With DFT (r2SCAN), we obtain for VCuAg2Te4 (space group P-42m) (remark: signs depend on the cell's orientation) a second-order NLO tensor element d14 of 8.71 pm/V. With DFT (r2SCAN), we obtain for Ba2Se3S (space group P1) (remark: signs depend on the cell's orientation) a second-order NLO tensor element d22 of -5.04 pm/V, a second-order NLO tensor element d32 of 2.00 pm/V, a second-order NLO tensor element d13 of 1.41 pm/V, a second-order NLO tensor element d12 of -1.16 pm/V, a second-order NLO tensor element d16 of -1.15 pm/V and a second-order NLO tensor element d31 of -0.74 pm/V. With DFT (r2SCAN), we obtain for YBi3V4O16 (space group C222) (remark: signs depend on the cell's orientation) a second-order NLO tensor element d14 of -1.64 pm/V. Calculations on γ-LiIO3 with DFT (r2SCAN) (remark: signs depend on the cell's orientation) yield a second-order NLO tensor element d31 of -5.46 pm/V, a second-order NLO tensor element d32 of -4.50 pm/V and a second-order NLO tensor element d33 of -4.00 pm/V. With DFT (r2SCAN), we obtain for WCaON2 (space group P1) (remark: signs depend on the cell's orientation) a second-order NLO tensor element d14 of 12.4 pm/V, a second-order NLO tensor element d12 of 9.03 pm/V, a second-order NLO tensor element d16 of 7.58 pm/V and a second-order NLO tensor element d13 of 7.49 pm/V. With DFT (r2SCAN), we obtain for AlGaCu2S4 (space group I-4) (remark: signs depend on the cell's orientation) a second-order NLO tensor element d31 of -2.72 pm/V and a second-order NLO tensor element d14 of 2.07 pm/V. Calculations on Ca2LaTaO6 (space group Pc) with DFT (r2SCAN) (remark: signs depend on the cell's orientation) yield a second-order NLO tensor element d32 of 2.04 pm/V, a second-order NLO tensor element d31 of -1.55 pm/V, a second-order NLO tensor element d11 of 1.00 pm/V, a second-order NLO tensor element d12 of -0.95 pm/V, a second-order NLO tensor element d13 of -0.86 pm/V and a second-order NLO tensor element d33 of 0.69 pm/V. Calculations on NaLa2C3O9F (space group P-6m2) with DFT (r2SCAN) (remark: signs depend on the cell's orientation) yield a second-order NLO tensor element d22 of 4.28 pm/V. With DFT (r2SCAN), we obtain for Pb7Cl2F12 (space group P-6) (remark: signs depend on the cell's orientation) a second-order NLO tensor element d22 of 0.35 pm/V and a second-order NLO tensor element d11 of 0.13 pm/V. With DFT (r2SCAN), we obtain for ZnN2H4Te (space group P21) (remark: signs depend on the cell's orientation) a second-order NLO tensor element d16 of -6.95 pm/V, a second-order NLO tensor element d22 of 5.99 pm/V, a second-order NLO tensor element d23 of -1.19 pm/V and a second-order NLO tensor element d14 of -0.25 pm/V. With DFT (r2SCAN), we obtain for LaPdSbO6 (space group P312) (remark: signs depend on the cell's orientation) a second-order NLO tensor element d22 of 11.2 pm/V. Calculations on Bi2O2(SO3) (space group P1) with DFT (r2SCAN) (remark: signs depend on the cell's orientation) yield a second-order NLO tensor element d33 of -1.19 pm/V, a second-order NLO tensor element d14 of -0.60 pm/V, a second-order NLO tensor element d16 of -0.10 pm/V and a second-order NLO tensor element d32 of 0.07 pm/V. Calculations on ScMgCu3Se4 (space group P-43m) with DFT (r2SCAN) (remark: signs depend on the cell's orientation) yield a second-order NLO tensor element d14 of -11.4 pm/V. Calculations on Lu(CH3ON)2(HCO2)3 (space group C2) with DFT (r2SCAN) (remark: signs depend on the cell's orientation) yield a second-order NLO tensor element d16 of 0.34 pm/V, a second-order NLO tensor element d23 of 0.15 pm/V, a second-order NLO tensor element d22 of -0.12 pm/V and a second-order NLO tensor element d14 of 0.00 pm/V. Calculations on CdLiPO4 (space group Pna21) with DFT (r2SCAN) (remark: signs depend on the cell's orientation) yield a second-order NLO tensor element d32 of 0.09 pm/V, a second-order NLO tensor element d33 of -0.08 pm/V and a second-order NLO tensor element d31 of 0.01 pm/V. With DFT (r2SCAN), we obtain for CaLi2GeO4 (space group I-42m) (remark: signs depend on the cell's orientation) a second-order NLO tensor element d14 of -0.77 pm/V.